Calculated properties

HSE06 hybrid DFT gives the Bi2Ba5O10(001) surface (Cc, #9) (terminated by half a layer of O over Ba and 2 O, from the bulk band edges) an E_vac − E_CBM of 1.00 eV.
r2SCAN+rVV10 gives the Sb3AsSe6(10-2) surface (P2_1/m, #11) (terminated by Se over Se and SbAsSe3, from the bulk band edges) an E_vac − E_CBM of 4.77 eV.
r2SCAN meta-GGA gives the K3HoP2O8(10-1) surface (P2_1/m, #11) (terminated by 3 O over K, from the bulk band edges) (remark: 4f levels left out) an E_vac − E_CBM of -0.35 eV.
r2SCAN meta-GGA predicts that the MgCuLaSe3(001) surface (P2_1/m, #11) (terminated by Se over MgSe, from the bulk band edges) has an E_vac − E_CBM of 4.10 eV.
HSE06 hybrid DFT predicts that the LaSi2P6(130) surface (Cmc2_1, #36) (terminated by 3 P over LaSiP2, LaSiP, P, 3 P, P, LaP, P, LaSiP, Si2P2, SiP, P, SiP, P, SiP3, SiP3, P, SiP, P, SiP, Si2P2, LaSiP, P, LaP, P, 3 P, P, LaSiP, LaSiP2, 3 P and P, from the bulk band edges) has an E_vac − E_CBM of 3.56 eV.
HSE06 hybrid DFT gives the Cr2CuO6(01-1) surface (P-1, #2) (terminated by O over Cr, from the bulk band edges) an E_vac − E_CBM of 6.41 eV.
HSE06 hybrid DFT predicts that the (001) surface of CaBiCuS3 (P21/m) (ending in S over S and Bi, from the bulk band edges) has an E_vac − E_CBM of 3.44 eV.
HSE06 hybrid DFT predicts that the α-calcium borohydride(001) surface (Fddd, #70) (terminated by 2 H over BH2, from the bulk band edges) has an E_vac − E_CBM of 2.07 eV.